First-principles data

When the (112̄0) facet of CoPdNi₄ [P3m1] (6.3 Å thick film) is calculated with GGA-PBEsol, the near-Fermi-level density of states (DOS, window half-width ≈ 0.2 eV) is 1.520 states/eV per atom, the spin polarisation near the Fermi level is -72.58 % and the maximum site-projected spin moment is 1.942 μ_B. When Sb_{Te} in Ca₂TeCl₂ [P3̄m1] (site fraction 1/6) is calculated with r2SCAN meta-GGA (remark: doubtful: the cells may differ in a second way, such as a distortion that only some of them made, so their differences needn't come from the stated change), the computed largest Eg near the Fermi energy is 2.037 eV and the computed E_gap (HOMO-LUMO) is 0.000 eV. When B_{Al} in NiAs-type AlP (site fraction 1/18) is calculated with GGA-PBEsol, the substitution energy E_sub is 2.34 eV. When Nb₂CN [Imm2] is calculated with GGA-PBEsol, the V/N is 10.9 Å3/atom.